* CrO [Cccm]: r2SCAN+U Cr root mean square displacement (1D RMSD) at 298 K 0.079 Å, O root mean square displacement (1D RMSD) at 298 K 0.080 Å